First-principles data

Crystal; Symmetry; Case; Method; Calculated energy band gap [eV]; experimental value
CaNiO; P42/mmc; -; HISS; 0.0; -
Ti2I5Br; Amm2; -; HSE06+D3(BJ); 1.4; -
ZrTa₂Ir₂Ga₂ intermetallic; R3̄m, no. 166; -; LDA; 0.0; -
Ta2Ru; P4/mmm; (110) surface, 9.0 Å film; HISS+SOC; 0.0; -
Cu₂In₂Sb (copper indium antimonide); C2/m, no. 12; (100) face, film 8.6 angstroms in thickness; HSE06; 0.0; -
WNi₄ intermetallic; I4/m, no. 87; (101) face, film 6.0 angstroms in thickness; r²SCAN+rVV10; 0.0; -
Nb2S; C2/m; (100) surface, 20.4 Å film; HSE06; 0.0; -
Ru₅Rh intermetallic; P6̄m2, no. 187; (112̄0) face, film 4.0 angstroms in thickness; HSE06; 0.0; -
CsK₂Br₃ (cesium potassium bromide); Immm, no. 71; (010) face, film 6.9 angstroms in thickness; HSE06; 5.4; -
Ca2SnTe3; Immm; (010) surface, 9.5 Å film; LDA; 1.1; -
LaPd₂Sb₂ (lanthanum palladium antimonide); P4/nmm, no. 129; (100) face, film 9.3 angstroms in thickness; r²SCAN; 0.0; bulk LaPd2Sb2 (CaBe2Ge2 type, P4/nmm): band gap 0 eV (a metal, no gap)
FePd5Cu6; Immm; -; PBEsol; 0.0; -